fcc argon
functional: HSE06+D3
crystal density: 1.531 g/cm3
measured: density = 1.771 g/cm³ (fcc, 0 K)

tetragonal CsAg$_2$PS$_4$ [I$\bar{4}$2m, #121]
functional: HSE06@PBE
theoretical direct gap E$_g$,dir: 2.845 eV

orthorhombic MgVO$_3$ [Cmcm, #63], -3% biaxial strain in the (010) plane
functional: DFT-PBEsol
remark: doubtful: two programs disagree under PBEsol
strain energy per atom: 16.33 meV per atom

trigonal Sn$_3$SeTe$_2$ [P$\bar{3}$m1, #164], +1% uniaxial strain along [0001], other dimensions held
functional: AM05
remark: without LO-TO splitting
highest optical phonon frequency at Γ: 141 1/cm

tetragonal Ca$_5$Al$_4$Sn [P4/mmm, #123]
functional: r2SCAN+SOC
density of electronic states g(E) within roughly 0.2 eV on either side of the Fermi level: 0.407 states/eV per atom

tetragonal TaNi$_6$Ga [P4/mmm, #123]
functional: LDA (VWN)
density of electronic states g(E) within roughly 0.2 eV on either side of the Fermi level: 0.211 states/eV per atom

rhombohedral Ba$_2$CdB$_2$O$_6$ [R$\bar{3}$m, #166]
functional: hybrid DFT (HSE06)
theoretical direct gap E$_g$,dir: 4.994 eV

rhombohedral Cs$_4$BeAsP [R3m, #160]
functional: hybrid DFT (HSE06)
E$_f$: -0.43 eV atom⁻¹

monoclinic CsVAs$_2$O$_7$ [C2, #5]
functional: hybrid DFT (HSE06)
theoretical bandgap: 3.05 eV

orthorhombic LuRu$_2$GaC [Cmcm, #63]
functional: DFT-PBEsol
volume: 14.5 Å^3/atom

tetragonal Sc$_5$Fe$_4$Ga [P4/mmm, #123]
functional: PET-OMat-S (machine-learned potential)
E$_f$: -0.16 eV atom⁻¹

monoclinic Co$_3$PtNi$_2$ [P2/m, #10]
functional: DFT-PBEsol
polycrystalline longitudinal sound velocity: 5.793 km s⁻¹
shear sound speed (polycrystalline): 3.191 km s⁻¹
Debye temperature from elastic constants: 471.0 K

orthorhombic WRu$_6$Al$_5$ [Cmmm, #65]
functional: r2SCAN+SOC
density of electronic states g(E) within roughly 0.4 eV on either side of the Fermi level: 0.496 states/eV per atom

orthorhombic ZrV$_2$C [Cmcm, #63]
functional: DFT (r2SCAN)
volume: 12.9 Å^3/atom

rhombohedral MgHf$_2$Pt$_4$Zn [R$\bar{3}$m, #166]
functional: MACE-MPA-0 (machine-learned potential)
lowest zone-centre optic mode frequency (negative when imaginary): 15.41 1/cm

trigonal Cd$_3$Hg$_2$ZnS$_6$ [P3m1, #156]
functional: DFT (LDA)
E$_f$: -0.55 eV atom⁻¹